Calculations on a two-dimensional crystal of CrOBr (-3% equibiaxial in-plane strain) with optB86b-vdW yield a net spin moment of 1.0 Bohr magnetons per atom. With PBEsol, we obtain for InGa2AlS6 (space group Cm) a formation energy of -0.7 eV per atom. Calculations on WMoSe2Te2 (space group P-6m2) (+2.25% axial strain in the [1-100] direction) with rVV10 yield a strain averaged over the two transverse directions of -0.468 %. With PBEsol, we obtain for Fe7Pt (space group Cmmm) a volumetric mass density of 10.26 g/cm3, an average nearest-neighbor distance of 2.456 Å, an a-axis length of 5.768 Å, a lattice constant b of 8.137 Å, a unit-cell parameter c of 4.040 Å and a ⟨d⟩ from the Pt site to its 8 NNs of 2.514 Å. Calculations on GaInAl2N4 (space group P4/mmm) (at 2 GPa) with AM05 yield a CBM effective mass of 0.26 m_e. With PBE, we obtain for LaY2TiO6 (space group P3m1) a net spin moment of 0.1 Bohr magnetons per atom. Calculations on Gd3RhGeSi (space group Pnma) with PBE+U yield a net spin moment of 3.6 Bohr magnetons per atom. With MACE-MPA-0 (machine-learned potential), we obtain for CsCl-type HfRu a compression modulus of 196 GPa. With LDA, we obtain for Ru3Co5 (space group Pmm2) a longest Co–X distance (X = first-shell neighbor) of 2.586 Å. With r²SCAN+D3(BJ), we obtain for P (space group Cmce) a density of states within about 0.4 eV of the Fermi energy of 0.030 states/eV per atom. With LDA, we obtain for TiGeO4 (space group Cmmm) (remark: doubtful: it includes the strain energy of another functional's geometry) a formation energy of -2.8 eV per atom. With r2SCAN, we obtain for B3Al2As5 (space group C2) a CBM effective mass of 0.35 m_e. Calculations on W2MoO9 (space group Cmmm) ((001) in-plane biaxial strain of +2.25%) with PBE (remark: doubtful: the gap is so narrow that the bands may be inverted) yield a CBM effective mass of 0.24 m_e. With PBEsol, we obtain for Heusler FeCo2In (space group Fm-3m) (at 6 GPa) a net spin moment of 1.3 Bohr magnetons per atom. With PBEsol, we obtain for GaY5N6 (space group P-6m2) a CBM effective mass of 0.33 m_e. With r2SCAN, we obtain for W3VGeSi7 (space group Cm) a density of states within about 0.4 eV of the Fermi energy of 0.237 states/eV per atom.